Calculated properties

MS-PBEl gives the cubic V(001) surface in #223 (8.9-Å-thick slab) an E_vac − E_F of 4.2 eV. In the lab, V (Im-3m) shows a work function of 4.12 eV (thermionic).

HSE06 hybrid DFT predicts that the (101) surface of VW4Si3 in I4/mcm (10.7 Å film) has an E_vac − E_F of 4.5 eV.

MS1 predicts that a thin (010)-oriented layer of AuInTe3Zr (thickness ≈ 8 Å, indices referred to the ordered cell, Tl substituted for the outermost In) has an E_vac − E_F of 3.7 eV.

DFT (PBEsol) gives the cubic BaSi2(001) surface in #212 (11.7-Å-thick slab) an E_vac − E_F of 3.3 eV.

DFT (PBEsol) gives the trigonal NTiV(11-20) surface in #156 (4.3-Å-thick slab) an E_vac − E_F of 3.4 eV.

HISS predicts that the (100) surface of Hf5C4N in C2/m (4.7 Å film) has an E_vac − E_F of 4.4 eV.

optB88-vdW gives the rhombohedral CoCu2Ni(11-20) surface in #166 (4.9-Å-thick slab) an E_vac − E_F of 4.5 eV.

r2SCAN meta-GGA gives the cubic AgS2(001) surface in #205 (15.3-Å-thick slab) an E_vac − E_F of 5.3 eV.